Simulation summary

InAl4N5 (indium aluminum nitride) (Pna21, no. 33) / HSE06 / formation energy from the elements: -1.18 eV/atom
InGa3O6 (indium gallium oxide) (R3m, no. 160) / HSE06+D3 / magnetic moment per atom: 0.00 Bohr magnetons per atom
Sr10Sb2Te7 (R-3m) / HSE06 / calculated bandgap energy: 1.79 eV
SrTi2N3 (Immm), (001) surface / PBEsol / surface energy σ: 1.51 J m⁻²
Ho2Zn(SO4)2(TeO3)2 (P-1, no. 2) / r2SCAN / average volume per atom: 13.4 Å³ per atom
Lu5Pd4Zr10N20 (lutetium palladium zirconium nitride) (C2/m, no. 12), (001) surface / r2SCAN / surface energy σ: 1.34 J m⁻²
Li3Mg2Zn2NbS8(103) slab (P-4, no. 81) / r2SCAN / surface energy σ: 0.48 J m⁻²
BaPdS2 (barium palladium sulfide) (I41/amd, no. 141) / r²SCAN+rVV10 / average volume per atom: 22.9 Å³ per atom
Li2TaNbO6 (lithium tantalum niobium oxide) (R3, no. 146) / DD-RSH-CAM with spin-orbit coupling / calculated excess of the smallest direct bandgap over the fundamental bandgap at the DD-RSH-CAM level: 0.07 eV
Hf3Sn7O20 (hafnium tin oxide) (P2/m, no. 10) / HSE06 / calculated bandgap energy: 3.18 eV
MnIn17Ga18As35Se (Pm) / r²SCAN+rVV10 / average volume per atom: 25.1 Å³ per atom
TiNF (Pmmn, no. 59) / rev-vdW-DF2 / formation energy from the elements: -2.35 eV/atom